Calculations on an O atom (bonded to 3 Ga; 3.52 Å from the defect) at interstitial H (charge +1; as a hydroxyl; nearest metals Ga at 2.3 Å, Ga at 2.4 Å, Ga at 2.7 Å, Ga at 2.9 Å and Ga at 3.0 Å) in amorphous Ga-Zn-O with Ga:Zn = 5:1 with LAK on r2SCAN geometries (remark: such values missed their lab check; a learned potential made the glass) yield a C_Q(¹⁷O) of 4.48 MHz.